DFT results

tetragonal CsGaI4 (space group #82) by DFT-PBEsol → net magnetic moment μ 0.0 μB per atom
orthorhombic RbTa2O2Cl4 (space group #25) by r²SCAN+rVV10, for the best-conducting or the mean polarisation → ħω at interband Im ε = 1 (best-conducting or mean polarization) 4.50 eV, E_pl of the lowest plasmon mode (best-conducting or average polarization) 2.04 eV